At the r2SCAN+rVV10 level, P6_3/mmc V2GaC(0001) deposited on F-43m ZnS(111)A shows a shortest distance across of 2.26 Å.
According to r²SCAN, PbYTaO6 (space group P2/c) has a volume of 12.8 Å³/atom.
According to r2SCAN+rVV10, I4/m Ti5Se4(100) deposited on F-43m SiGe(110) (remark: this method failed a lab check: work of separation) has a work of separation of 1.17 J/m².
According to r2SCAN+rVV10 with HSE06 band edges, Fm-3m HfN(100) on P63mc AlN(10-10) (remark: this method failed a lab check: a barrier's change between two metals on one substrate) has an electron barrier of 2.28 eV and a hole barrier of 3.36 eV.
According to r2SCAN+rVV10, F-43m CuI(100) deposited on Pnma Sb2Se3(100) has a work of separation of 0.209 J/m², a shortest distance across of 2.33 Å and an interface dipole of 0.986 eV.
According to r²SCAN, calcium hafnium oxide (space group R-3, no. 148) (partner: Pt(111)) has a work of adhesion to Pt(111) by r2SCAN of 0.36 J/m², a wetting ratio with Pt(111) by r2SCAN of 0.11 and an energy of the interface with Pt(111) by r2SCAN of 2.32 J/m².
At the r2SCAN+rVV10 level, P6_3/mmc MnSb(10-10) deposited on F-43m CuI(110) (remark: this method failed a lab check: work of separation) shows a work of separation of 0.763 J/m².
According to r2SCAN+rVV10, R-3m PdCoO2(01-15) deposited on R-3c Al2O3(0001), fit 2 has a shortest distance across of 1.82 Å and an interface dipole of 0.150 eV.
At the r²SCAN level, a BaY/a-HfO2 stack (remark: a learned potential made the glass) shows a work function of the parted electrode of 2.50 eV.
According to r²SCAN, Zn4Mg4TeS7 (space group P-4m2, no. 115) has a formation energy of -1.24 eV/atom.
According to r2SCAN+rVV10 with HSE06 band edges, P6_3/mmc YCuO2(11-22)/Fm-3m PbS(100) has a valence offset (film less substrate) of -1.21 eV and a conduction offset (film less substrate) of 2.28 eV.
At the r2SCAN+rVV10 level, I4_1/amd Mg2NF(001) deposited on R-3m KErS2(10-14) shows a work of separation of 1.23 J/m², a shortest distance across of 2.33 Å and an interface dipole of 0.359 eV.
At the r2SCAN+rVV10 with HSE06 band edges level, Fm-3m NaBr(100)/P-62m CaAgP(10-10) shows a valence offset (film less substrate) of -4.33 eV and a conduction offset (film less substrate) of 0.862 eV.
At the r2SCAN+rVV10 level, Im-3m W(100) deposited on R-3 Mo3Te4(10-11) shows a work of separation of 2.89 J/m², a shortest distance across of 2.70 Å and a contact potential of -0.774 eV.
According to r2SCAN+rVV10 with HSE06 band edges, Pd(001) bonded to Al2O3(100) (β-gallia type) has an electron barrier of 3.11 eV.
According to r2SCAN+rVV10, Cmcm TiSi2(021) deposited on Fm-3m Na2Te(110), fit 2 (remark: this method failed a lab check: work of separation) has a work of separation of 0.608 J/m².
According to r2SCAN+rVV10, YGa2 (space group P42/mmc) (partner: Al(001)) has a work of adhesion to Al(001) by r2SCAN+rVV10 of 1.93 J/m².
At the r2SCAN+rVV10 with HSE06 band edges level, monolayer SnSe/VTe2 (remark: this method failed a lab check: a barrier's change between two contacts, against spectra) shows an electron barrier of 1.34 eV and a hole barrier of 0.204 eV.
According to r²SCAN, WVB3 (space group Cmcm, no. 63) has a shear modulus of 229 GPa and a Young's modulus of 556 GPa.
According to r2SCAN+rVV10, I4_1/amd TiO2(101) deposited on Fdd2 Au2O3(010) has a work of separation of 2.17 J/m², a shortest distance across of 2.00 Å and an interface dipole of 0.168 eV.
According to r2SCAN+rVV10 with HSE06 band edges, MoSe2 on PtSTe (remark: this method failed a lab check: barrier for holes) has a hole barrier from the lower sheet into the upper of 0.597 eV.
According to r2SCAN+rVV10, Fm-3m Li2S(111) deposited on F-43m CdS(111)B, fit 3 has a work of separation of 0.854 J/m², a shortest distance across of 2.34 Å and an interface dipole of -1.12 eV.
At the r2SCAN+rVV10 level, Fm-3m ScSb(100) deposited on Fm-3m CdF2(110) (remark: this method failed a lab check: work of separation) shows a work of separation of 1.28 J/m².
According to r2SCAN+rVV10, Fm-3m MgO(100) deposited on P-3m1 Ba3MgNb2O9(01-11) has a work of separation of 2.10 J/m², a shortest distance across of 2.09 Å and an interface dipole of -0.552 eV.